clean GaAs(001)-β2(2×4), reaction HCl(g) → Cl* + H* (dissociative adsorption) at the two atoms of one dimer (bare As and bare As), the dimer is a top one, 2.55 nm² cell by transition-state theory on r²SCAN+rVV10 (remark: this method missed its lab check on barriers; the saddle may be that of another motion) => log10 of the rate of crossing the barrier in s⁻¹ (from the gas at 1 Torr, per free site, 400 °C) -1.9, log10 of the rate of crossing the barrier in s⁻¹ (from the gas at 1 Torr, per free site, 550 °C) -1.0, log10 of the rate of crossing the barrier in s⁻¹ (from the gas at 1 Torr, per free site, 700 °C) -0.4, log10 of the rate constant of crossing the barrier in s⁻¹ (from an intermediate, 400 °C) -2.1, log10 of the rate constant of crossing the barrier in s⁻¹ (from an intermediate, 550 °C) 0.6, log10 of the rate constant of crossing the barrier in s⁻¹ (from an intermediate, 700 °C) 2.5